Calculated properties

formula & space group & system & theory & result \\
\hline
SnAg$_2$Pd$_9$ & #123 & Cd substituting for Sn (CdSn), substitution level 1/4 & BEEF-vdW & substitutional energy 0.8 eV \\
IrMgP & #14 & - & PET-MAD-S 1.6 (machine-learned potential) & Hill shear modulus 67.02 GPa; VRH Young's modulus 168.8 GPa; Voigt-Reuss-Hill Poisson ratio ν$_{VRH}$ 0.259; polycrystalline P-wave velocity 4.800 km/s; transverse sound velocity v$_t$ of the polycrystalline aggregate 2.737 km/s; θ$_D$^el 364.7 K \\
TiTa2VSi8 & C2 & - & rev-vdW-DF2 & average DOS within approximately ±0.4 eV of the Fermi level 0.462 states/eV per atom \\
AlNi$_2$Ru$_4$Ti$_2$Si$_3$ & #107 & - & PET-OMat-S (machine-learned potential) & bulk modulus B 207 GPa \\